DFT results

With r2SCAN meta-GGA, we obtain for triclinic Al4Cu4S4Se3Te [P1, no. 1] a mean distance from Te to its 4 nearest neighbours of 2.555 Å.
Calculations on monoclinic scandium silver fluoride ScAgF4 [P21/c, no. 14] with r2SCAN+D3(BJ) yield a hole mass (harmonic mean over directions) of 3.068 m_e.
Calculations on monoclinic Al2As3In6N4P [Cm, no. 8] with r2SCAN meta-GGA yield an energy of formation of -0.21 eV per atom.
Calculations on monoclinic As3GaIn3N(010) [Cm, no. 8] (film thickness 8.1 Å) with r2SCAN meta-GGA yield an ionization potential of 5.31 eV.
With vdW-DF2, we obtain for Zr3TiN4 [I4/mmm] a density of states within about 0.2 eV of the Fermi level of 0.402 states/eV per atom.
With DFT (PBEsol), we obtain for orthorhombic Zr-Ti-Zn compound Zr5TiZn6(010) [Cmmm, no. 65] (film thickness 20.7 Å) a work function of 4.03 eV.
Calculations on triclinic Ag-Cu compound Ag8Cu [P-1, no. 2] with r2SCAN+SOC (remark: doubtful: it includes the strain energy of another functional's geometry) yield an energy of formation of 0.04 eV per atom.
With r2SCAN meta-GGA, we obtain for PdNi2Ge2 [Pm] a shortest distance between two atoms of 2.351 Å.
Calculations on tetragonal GeLaPPd(100) [P4/nmm, no. 129] (film thickness 8.3 Å) with DFT (PBEsol) yield a surface energy of 1.24 J/m².
With SOGGA11, we obtain for Ba at the Ca position (Ba_Ca) in orthorhombic Ca-Ag-Ga-Sn compound Ca2AgGa6Sn [C222, no. 21] (sublattice concentration 1/6) (remark: doubtful: it includes the strain energy of another functional's geometry) a substitution energy of -0.23 eV.
With PET-OMat-S (machine-learned potential), we obtain for hexagonal tungsten molybdenum chromium nitride WMo2CrN4 [P-6m2, no. 187] an elastic constant C44 of 183.2 GPa, a Poisson's ratio (Hill average) of 0.234, a longitudinal speed of sound in a polycrystal of 7.399 km/s, a transverse speed of sound in a polycrystal of 4.362 km/s and an elastic Debye temperature of 674.8 K.
With HSE06+D3(BJ), we obtain for a neutral Se vacancy (V_Se) (site 1 of 4) in trigonal GaIn3Se2Te2 [P3m1, no. 156] (cell size N_atoms = 48) a calculated gap between filled and empty levels of 0.135 eV.
With WC, we obtain for As substituting for O (site 1 of 4) in MgNiP2O7 [C2] (1 in 21) (remark: doubtful: it includes the strain energy of another functional's geometry) a substitution energy of 6.39 eV.
With PBEsol+D3(BJ), we obtain for rhombohedral As2SSe2 [R-3m, no. 166] a bulk modulus of 60 GPa.
With r2SCAN meta-GGA, we obtain for a neutral In antisite on the Al site (In_Al) (site 5 of 5) in trigonal Al5In3N7P [P3m1, no. 156] (48-atom simulation cell, with respect to the elemental phases) a defect formation energy of 1.85 eV.
With rMS-RPBEl, we obtain for monoclinic sodium gold selenide NaAuSe2(010) [P21/c, no. 14] (film thickness 12.5 Å) an ionization potential of 4.76 eV.
With BLYP, we obtain for the (110) surface of Cd2SeTe [Pmc21] (11.5 Å film) (remark: doubtful: it includes the strain energy of another functional's geometry) a surface energy of 0.13 J/m².
With r2SCAN meta-GGA, we obtain for tetragonal Sc-Ru-Pd compound Sc2RuPd(110) [P4/mmm, no. 123] (film thickness 9.1 Å) a work function of 3.99 eV.
Calculations on the (100) surface of CaMgGe [Pnma] (14.8 Å film) with HSE03+SOC yield a surface energy of 0.84 J/m².
Calculations on cubic Mg-Ti-Au-Ag compound MgTiAuAg(110) [F-43m, no. 216] (film thickness 4.6 Å) with HSE06 hybrid DFT yield a work function of 4.14 eV.
With DFT (PBEsol), we obtain for Ta at the W position (Ta_W) in tetragonal W-Fe-Ni compound WFe2Ni [I-4m2, no. 119] (sublattice concentration 1/8) a lattice constant a of 3.617 Å, a lattice constant c of 7.143 Å, a mean distance from the doped site to its 12 nearest neighbours of 2.573 Å and a change in volume per atom of 0.524 %.
Calculations on a neutral Ni antisite on the Ti site (Ni_Ti) in rhombohedral Ti-Ni-Cu compound Ti2Ni3Cu3 [R32, no. 155] (cell size N_atoms = 32) with DFT (PBEsol) yield a density of states within about 0.4 eV of the Fermi level of 0.593 states/eV per atom.
With r2SCAN meta-GGA, we obtain for orthorhombic Fe-Zn compound FeZn2(001) [Cmcm, no. 63] (film thickness 4.2 Å) a surface energy of 1.33 J/m².
Calculations on rhombohedral ordered Zr0.75Ti0.25Te2 [R-3m, no. 166] with PET-MAD-S 1.6 (machine-learned potential) (remark: doubtful: it includes the strain energy of another functional's geometry) yield an energy of formation of -1.00 eV per atom.
With DFT (PBEsol), we obtain for As at the In position (As_In) in tetragonal indium bismuthide [P4/nmm, no. 129] (sublattice concentration 1/16) a lattice constant a of 4.921 Å, a lattice constant c of 4.816 Å, a mean distance from the doped site to its 12 nearest neighbours of 3.433 Å and a change in volume per atom of -0.467 %.
Calculations on Nb substituting for Al (site 2 of 2) in CaAl2O4 [P21/m] (1 in 8) with DFT (PBEsol) yield a net spin moment of the cell of 2 μB.
With BEEF-vdW, we obtain for trigonal C2F3Sc4 [P-3m1, no. 164] an energy of formation of -2.18 eV per atom.
With vdW-DF-cx, we obtain for monoclinic iridium bismuth oxide IrBiO4(001) [P21/c, no. 14] (film thickness 11.0 Å) a density of states within about 0.2 eV of the Fermi level of 0.594 states/eV per atom.
With SevenNet-0 (machine-learned potential), we obtain for cubic ordered Fe3Si0.25Ge0.75 [Pm-3m, no. 221] an energy of formation of -0.23 eV per atom.
Calculations on monoclinic Ba-Al-Bi compound Ba3Al2Bi4 [C2/m, no. 12] with r2SCAN meta-GGA yield a density of 6.495 g/cm³, a mean distance to the nearest neighbour of 2.992 Å, a lattice constant a of 15.84 Å, a lattice constant b of 4.708 Å, a lattice constant c of 10.64 Å and a β of the conventional cell of 123.0 °.
Calculations on cubic zirconium dodecaboride(001) [Fm-3m, no. 225] (film thickness 11.0 Å) with sX-LDA (remark: doubtful: it includes the strain energy of another functional's geometry) yield a surface energy of 4.26 J/m².
Calculations on tetragonal zirconium niobium nitride Zr4NbN4 [I4/m, no. 87] with vdW-DF3-opt1 yield a density of states within about 0.2 eV of the Fermi level of 0.357 states/eV per atom.